Simulation summary

Rb2SeSO5 in P1
functional: MACE-MPA-0 (machine-learned potential)
shear modulus (Hill average): 4.72 GPa
Young's modulus (Hill average): 11.95 GPa
Poisson's ratio (Hill average): 0.265
longitudinal speed of sound in a polycrystal: 2.255 km/s
transverse speed of sound in a polycrystal: 1.274 km/s
elastic Debye temperature: 148.5 K

Sr2AgSn3 intermetallic in Cm
functional: MACE-MPA-0 (machine-learned potential)
shear modulus (Hill average): 13.48 GPa
Young's modulus (Hill average): 35.63 GPa
Poisson's ratio (Hill average): 0.321
longitudinal speed of sound in a polycrystal: 2.923 km/s
transverse speed of sound in a polycrystal: 1.500 km/s
elastic Debye temperature: 161.8 K

CdAl5 in P-1
functional: MACE-MPA-0 (machine-learned potential)
remark: doubtful
shear modulus (Hill average): 14.90 GPa
Young's modulus (Hill average): 41.72 GPa
Poisson's ratio (Hill average): 0.400
longitudinal speed of sound in a polycrystal: 4.792 km/s
transverse speed of sound in a polycrystal: 1.959 km/s
elastic Debye temperature: 253.7 K

Cd3Mg3S4Te2 in P3m1
functional: PET-OMat-S (machine-learned potential)
shear modulus (Hill average): 15.05 GPa
Young's modulus (Hill average): 40.59 GPa
elastic constant C11: 65.66 GPa
elastic constant C12: 35.97 GPa
elastic constant C13: 30.60 GPa
elastic constant C33: 76.79 GPa

zirconium cobalt phosphide ZrCo2P2 in P-3m1
functional: MACE-MPA-0 (machine-learned potential)
shear modulus (Hill average): 74.32 GPa
Young's modulus (Hill average): 191.6 GPa
elastic constant C11: 227.6 GPa
elastic constant C12: 112.6 GPa
elastic constant C13: 104.0 GPa
elastic constant C33: 270.2 GPa

NiAl4Pb intermetallic in P4/mmm
functional: PET-OMat-S (machine-learned potential)
shear modulus (Hill average): 12.84 GPa
Young's modulus (Hill average): 36.02 GPa
elastic constant C11: 131.8 GPa
elastic constant C12: 35.75 GPa
elastic constant C13: 36.51 GPa
elastic constant C33: 85.37 GPa

CaYTeSe in R3m
functional: PET-OMat-S (machine-learned potential)
shear modulus (Hill average): 30.03 GPa
Young's modulus (Hill average): 75.63 GPa
elastic constant C11: 90.42 GPa
elastic constant C12: 26.62 GPa
elastic constant C13: 39.29 GPa
elastic constant C33: 79.61 GPa

Cu2Ga2STe3 in C2
functional: PET-MAD-S 1.6 (machine-learned potential)
shear modulus (Hill average): 26.77 GPa
Young's modulus (Hill average): 69.51 GPa
highest zone-centre vibration of the computed cell: 290.5 cm⁻¹
Poisson's ratio (Hill average): 0.298
longitudinal speed of sound in a polycrystal: 4.052 km/s
transverse speed of sound in a polycrystal: 2.174 km/s

zirconium niobium aluminum carbide Zr3NbAl2C2 in P3m1
functional: PET-OMat-S (machine-learned potential)
shear modulus (Hill average): 89.67 GPa
Young's modulus (Hill average): 218.4 GPa
elastic constant C11: 250.0 GPa
elastic constant C12: 73.20 GPa
elastic constant C13: 68.34 GPa
elastic constant C33: 242.2 GPa

Ge5Se6 in C2/m
functional: MACE-MPA-0 (machine-learned potential)
shear modulus (Hill average): 22.43 GPa
Young's modulus (Hill average): 53.11 GPa
highest zone-centre vibration of the computed cell: 200.0 cm⁻¹
Poisson's ratio (Hill average): 0.184
longitudinal speed of sound in a polycrystal: 3.313 km/s
transverse speed of sound in a polycrystal: 2.062 km/s

GaAl2NAs2 in Imm2
functional: PET-OMAD-S (machine-learned potential)
shear modulus (Hill average): 49.07 GPa
Young's modulus (Hill average): 123.8 GPa
Poisson's ratio (Hill average): 0.261
longitudinal speed of sound in a polycrystal: 5.878 km/s
transverse speed of sound in a polycrystal: 3.341 km/s
elastic Debye temperature: 421.1 K

tantalum vanadium carbide Ta2VC3 in P-3m1
functional: PET-OMAD-S (machine-learned potential)
shear modulus (Hill average): 172.6 GPa
Young's modulus (Hill average): 435.0 GPa
elastic constant C11: 522.9 GPa
elastic constant C12: 173.7 GPa
elastic constant C13: 216.9 GPa
elastic constant C33: 457.6 GPa